orthorhombic GaAl2B3N6 (#38), at 2 GPa; HSE06@PBE; calculated band gap 3.39 eV
rhombohedral Hf2Ta3V2C7 (#160), +1.2% biaxial strain in the (0001) plane; PBE; density of states within about 0.4 eV of the Fermi level 0.342 states/eV per atom